Computed values

Q: What does r²SCAN give for Pb3O5 (space group Cmce, No. 64)?
A: The hole effective mass along the a axis is 5.4 mₑ, the hole effective mass along the c axis is 9.6 mₑ and the hole eff. mass (b direction) is 15 mₑ.

Q: What does r2SCAN+rVV10 give for K2CrS3 (space group C2/c)?
A: The effective hole mass 2° away from the [10−1] direction is 1.0 mₑ, the hole eff. mass (b direction) is 17 mₑ and the effective hole mass 29° away from the [101] direction is 26 mₑ.

Task: estimate the r2SCAN+rVV10 result for TcHICl6 (space group P1).
Answer: effective hole mass 14° away from the [01−1] direction 9.2 mₑ and effective hole mass 22° away from the [1−1−1] direction 19 mₑ

Task: estimate the r²SCAN result for V2NaRbO6 (space group C2/c, No. 15).
Answer: effective mass of holes at 6° to the a-axis 9.2 mₑ and valence-band hole effective mass at an angle of 6° to the reciprocal axis c* 34 mₑ

Task: estimate the r2SCAN+rVV10 result for BiLa2Cs3Se6 (space group C2/m, No. 12).
Answer: hole eff. mass (b direction) 1.4 mₑ, effective mass of holes at 4° to the a-axis 1.5 mₑ and valence-band hole effective mass at an angle of 4° to the reciprocal axis c* 7.8 mₑ

Task: estimate the r2SCAN+rVV10 result for La4N2SeS2 (space group C2/m, No. 12).
Answer: hole effective mass at 28° from the normal to the bc plane 0.37 mₑ, hole eff. mass (b direction) 2.1 mₑ and effective hole mass 13° away from the [10−1] direction 4.1 mₑ

Task: estimate the r2SCAN+rVV10 result for C6H10N4 (space group P21/c, No. 14).
Answer: effective hole mass 13° away from the [10−1] direction 3.0 mₑ, effective hole mass 8° away from the [101] direction 5.3 mₑ and hole eff. mass (b direction) 14 mₑ

Q: What does r²SCAN give for La2Fe2O3S2 (space group I4/mmm)?
A: The hole eff. mass (ab plane) is 3.7 mₑ.

Q: What does r2SCAN+U+rVV10 give for Rb3LiMn2Br8 (space group P-3m1)?
A: The hole eff. mass (ab plane) is 1.3 mₑ and the hole effective mass along the c axis is 12 mₑ.

Q: What does r2SCAN+U give for ZrMn5Y4O15 (space group P1, No. 1)?
A: The hole effective mass along the a axis is 2.2 mₑ and the valence-band hole effective mass at an angle of 9° to the reciprocal axis c* is 35 mₑ.

Task: estimate the r2SCAN+rVV10 result for C16H12N6O2 (space group P21/c, No. 14).
Answer: effective hole mass 2° away from the [101] direction 3.0 mₑ and effective hole mass 11° away from the [10−1] direction 9.8 mₑ

Task: estimate the r²SCAN result for Nb2SnBaO8 (space group C2/m, No. 12).
Answer: hole eff. mass (b direction) 1.2 mₑ, hole effective mass at 18° from the c axis 4.1 mₑ and hole effective mass at 18° from the normal to the bc plane 5.0 mₑ